When F substituting for S in 1T-vanadium(IV) sulfide (P-3m1) (25% F-doped) is calculated with PBEsol+DMFT, the largest paramagnetic-state d-shell local moment at long times is 2.148 μ_B and the instantaneous d-shell moment (maximum over sites) is 2.499 μ_B.
We ran BEEF-vdW on Cr2Ta2C3 (C2/m) and found that its D(E) averaged from about 0.2 eV below to about 0.2 eV above EF is 0.486 states/eV per atom.
When the (001) surface of NaCl-type strontium monosulfide (14.9-Å-thick slab) is calculated with LDA (remark: doubtful: it includes the strain energy of another functional's geometry), the surface energy is 0.53 J/m2.
When the (100) surface of lithium metastannate (Cmc2_1) (15.1-Å-thick slab) is calculated with HSE06@PBE, the calculated band gap Eg is 3.85 eV.
We ran PBEsol on Y4Pd3Ge (Pmm2) and found that its D(E) averaged from about 0.4 eV below to about 0.4 eV above EF is 0.712 states/eV per atom.
When Cd substituting for In in Ni3AuInBi (P3m1) (sublattice concentration 1/6) is calculated with r2SCAN+rVV10, the D(E) averaged from about 0.4 eV below to about 0.4 eV above EF is 0.554 states/eV per atom.
We ran r2SCAN+rVV10 on Sn substituting for Sb in NaHgPbSb (F-43m) (sublattice concentration 1/8) and found that its calculated highest occupied to lowest unoccupied eigenvalue gap is 0.000 eV.
We ran HSE06 on Rb2Li2Zn2TeS3 (C2) (remark: doubtful) and found that its hole conductivity effective mass (directional harmonic mean) is 0.787 m0.